ordered GeS<sub>0.5</sub>Te<sub>0.5</sub> (#160), (11-20) surface, 6.0 Å film by optB86b-vdW (remark: doubtful: it includes the strain energy of another functional's geometry) => surface energy γ 0.53 J/m2
Ag2NiGaF8 (Cmmm), (010) surface, 7.4 Å film by HSE06 hybrid DFT (remark: doubtful) => CBM depth below vacuum 7.77 eV
Zr<sub>7</sub>C<sub>2</sub>N<sub>5</sub> (#2), oxygen-for-nitrogen substitution (site 1 of 3), 1 in 10 by HSE06 hybrid DFT => N(E) within ~0.4 eV of E<sub>F</sub> 0.247 states/eV per atom
Ge<sub>3</sub>C (#166), (11-20) surface, 3.6 Å film by DFT-LDA => CBM depth below vacuum 4.29 eV
TlMgO<sub>6</sub>I (#149) by HSE06 hybrid DFT => calculated band gap 1.94 eV
NbMo<sub>2</sub>VS<sub>8</sub> (#8), neutral vanadium on the molybdenum site (site 1 of 2), 24-atom cell, from the pure elements by DFT (PBEsol) (remark: doubtful: it includes the strain energy of another functional's geometry) => energy of formation 0.04 eV
ordered Sn<sub>0.8</sub>Ge<sub>0.2</sub>S<sub>0.2</sub>Se<sub>1.8</sub> (#1), neutral sulfur self-interstitial, 30-atom cell by rVV10 => maximum change in position of a host atom 0.696 Å
beta-sodium tetrahydridoborate (#137), (110) surface, 9.0 Å film by WC => CBM depth below vacuum 0.89 eV
Sn<sub>2</sub>TiS<sub>2</sub>Te<sub>2</sub>Se<sub>2</sub> (#12) by r2SCAN+D3(BJ) => volume per atom 26.6 Å^3/atom
Co<sub>3</sub>RuNb<sub>2</sub> (#194), (10-10) surface, 8.2 Å film by HSE06 hybrid DFT => N(E) within ~0.2 eV of E<sub>F</sub> 0.457 states/eV per atom, degree of spin polarisation around E<sub>F</sub> 19.79 %, maximum site-projected spin moment 2.144 μB
tetragonal CuSrO<sub>2</sub>, sodium-for-strontium substitution, 1 in 8 by r2SCAN meta-GGA => lattice parameter along the a axis 3.875 Å, lattice parameter c 3.451 Å, average distance from the dopant site to its 8 nearest neighbors 2.620 Å, relative change in mean atomic volume -1.502 %
Mo3Ir (Pm-3n), Pt substituting for Ir, 1 in 8 by DFT-LDA (remark: doubtful: it includes the strain energy of another functional's geometry) => energy of substitution -0.05 eV
Ni<sub>2</sub>Sc<sub>2</sub>Si (#71), (100) surface, 7.8 Å film by r2SCAN+rVV10 => N(E) within ~0.2 eV of E<sub>F</sub> 0.727 states/eV per atom
lutetium oxyselenide (#194), neutral lutetium self-interstitial, 30-atom cell, from the pure elements by HSE06 hybrid DFT (remark: doubtful: it includes the strain energy of another functional's geometry) => energy of formation 5.89 eV
GeTe2 (I-42d), (110) surface, 10.3 Å film by HSE06 hybrid DFT => calculated band gap 0.85 eV [experiment: GeTe2 (phase not stated): optical gap = 0.84 eV (film, annealed at 80 °C, partly crystallised, Tauc plot)]
tetragonal Au2O8SSe (#81) by BLYP (remark: doubtful: it includes the strain energy of another functional's geometry) => ΔH<sub>mix</sub> relative to AuSO<sub>4</sub> (I-4) and AuSeO<sub>4</sub> (I-4) 1.445 meV atom⁻¹
Pt<sub>3</sub>CoFe<sub>2</sub> (#10), (110) surface, 9.2 Å film by r2SCAN meta-GGA => work function Φ 4.74 eV
SnAl<sub>2</sub>Sr<sub>3</sub>O<sub>9</sub> (#164) by DFT (PBEsol) => C<sub>44</sub> 89.62 GPa, Hill-averaged Poisson ratio 0.270
D03 triiron silicide, vanadium-for-silicon substitution, 1 in 8 by r2SCAN+rVV10 (remark: doubtful) => energy of substitution 0.45 eV
VZr<sub>2</sub>CN<sub>2</sub> (#156), neutral vacancy on the nitrogen sublattice (next to 6 Zr), 24-atom cell by OFR2 (remark: doubtful: the cells may be in different spin or electronic states, so their differences needn't come from the stated change) => N(E) within ~0.4 eV of E<sub>F</sub> 0.402 states/eV per atom
In<sub>8</sub>AgCu<sub>3</sub>Au<sub>2</sub> (#1) by r2SCAN meta-GGA => calculated band gap 0.00 eV
In<sub>2</sub>ScKBr<sub>6</sub> (#146), cadmium-for-indium substitution (site 2 of 2), 1 in 6 by AM05 (remark: doubtful: the moment doesn't fit the electron count, so bands are partly filled on this k-mesh) => net spin magnetization integrated over the cell 0.776 μB, maximum site-projected spin moment 0.330 μB
Zr<sub>2</sub>HfS<sub>3</sub>Se<sub>3</sub> (#146), 2D sheet, 1 layer by HSE06+D3 (remark: doubtful) => CBM depth below vacuum 4.97 eV
chalcopyrite ZnSiP2 (I-42d), Pb substituting for Zn, 1 in 8 by optB88-vdW (remark: doubtful) => net spin magnetization integrated over the cell 0.231 μB, maximum site-projected spin moment 0.037 μB